Calculated properties

Compound & Symmetry & Functional & Magnetic moment per atom [μB per atom] \\
\hline
NbCl$_5$ (niobium pentachloride) & C2/m, #12 & r2SCAN+rVV10 & 0.00 \\
CdCaTe$_2$ & Pna2$_1$, #33 & r2SCAN+rVV10 & 0.00 \\